Within SG4, Si substituting for Nb in NbB2 (P-3m1) (1 in 18) (remark: doubtful: it includes the strain energy of another functional's geometry) is found to have a substitutional energy of 4.63 eV. Neutral In_Ge in CdIn2GeO6 (R3) (vs. pure elements, 40 atoms/cell) was studied in SevenNet-l3i5 (machine-learned potential), where its formation energy equals 1.64 eV. Neutral V_F in IrAlF6 (R-3) (vs. pure elements, 32 atoms/cell) was studied in r2SCAN+D3(BJ), where its formation energy equals 5.01 eV. Within MACE-MPA-0 (machine-learned potential), a neutral Sc vacancy in LaScNi2Ga2 (P-3m1) (24-atom cell, from the pure elements) is found to have a formation energy of 2.55 eV. Within LDA, the FeCo4Ni7(001) surface (P-1) (thickness t = 18.0 Å) is found to have an electron work function of 5.23 eV. Within OFR2, SrRhNiGa2 (I-4m2) (remark: doubtful: it includes the strain energy of another functional's geometry) is found to have an enthalpy of formation of -0.54 eV atom⁻¹. Within rVV10, Bi_Ta (site 3 of 4) in Ta4MoSe10 (Cm) (sublattice concentration 1/12) is found to have a substitutional energy of 3.39 eV. O_N (next to 1 Hf, 1 Ti and 4 Zr) in HfZr3TiN5 (I4mm) (10% O doping) was studied in PBEsol, where its mean density of states in a window of roughly ±0.4 eV centred on E_F equals 0.368 states/eV per atom. Hg2Zn6SeS7 (Cm) (small pair separation) was studied in HSE06, where its calculated widest DOS gap near the Fermi level E_F equals 2.043 eV, its calculated E_LUMO − E_HOMO equals 2.043 eV and its energy of the pair relative to the two isolated defects equals 0.066 eV. The (100) surface of NiHfAs2 (P4/nmm) (7.6 Å film) was studied in PET-OMat-S (machine-learned potential), where its surface energy γ equals 1.11 J m⁻². Within r2SCAN, Zr2Ta3C5 (I4/mmm) is found to have a mean density of states in a window of roughly ±0.2 eV centred on E_F of 0.285 states/eV per atom. Within HSE06, Nb_W in lead cobalt tungstate (Pb2CoWO6) (C2/m) (sublattice concentration 1/4) (remark: not the ground state) is found to have a calculated widest DOS gap near the Fermi level E_F of 2.358 eV, a calculated E_LUMO − E_HOMO of 0.000 eV, a total magnetic moment per cell of 13 μ_B and a maximum atom-resolved spin moment of 2.876 μ_B. Within HSE06, the MgCd4O5(001) surface (I4/m) (thickness t = 4.6 Å) is found to have an electron affinity χ of 3.83 eV. Neutral Ga_C in TiMo2GaC2 (P63/mmc) (vs. pure elements, 48 atoms/cell) was studied in r2SCAN-L (remark: doubtful: it includes the strain energy of another functional's geometry), where its formation energy equals 4.52 eV. Within WC, Rb8SeSTe2 (P2/m) is found to have an enthalpy of formation of -1.16 eV atom⁻¹. Within HSE06, the Zr2PtGe(100) surface (P21/m) (thickness t = 10.2 Å) is found to have a calculated energy band gap of 0.00 eV. Within PBEsol, Zr_Co in full-Heusler Co2FeSi (sublattice concentration 1/16) is found to have a substitutional energy of 1.39 eV. Within rev-vdW-DF2, TiGeTe6 (C2/m) is found to have a calculated min. direct gap of 0.388 eV. CsInBiH (P3m1) was studied in AM05 (remark: without LO-TO splitting), where its ω_max(Γ) equals 1354 cm⁻¹. Within PET-OMat-S (machine-learned potential), RbAgInCl6 (C2) (remark: without LO-TO splitting) is found to have an ω_max(Γ) of 272 cm⁻¹. Sc_Al (6-fold site) in δ-Al3Ni2 (sublattice concentration 1/18) was studied in HISS, where its mean density of states in a window of roughly ±0.4 eV centred on E_F equals 0.221 states/eV per atom. Within PBEsol, FeCo3Pt4 (I4/mmm) is found to have a mean density of states in a window of roughly ±0.4 eV centred on E_F of 1.052 states/eV per atom, a DOS spin polarization near E_F of -50.41 % and a maximum atom-resolved spin moment of 3.026 μ_B. HfSc5Ru4Ni2 (I4/mmm) was studied in r2SCAN, where its longitudinal wave velocity of the polycrystalline aggregate equals 5.514 km s⁻¹, its transverse acoustic velocity v_T in polycrystalline form equals 2.979 km s⁻¹ and its Debye temperature (elastic) equals 391.6 K. A neutral Pb vacancy (next to 2 S and 4 Se) in Pb5S2Se3 (Immm) (30-atom cell, from the pure elements) was studied in r2SCAN+rVV10, where its formation energy equals 2.55 eV.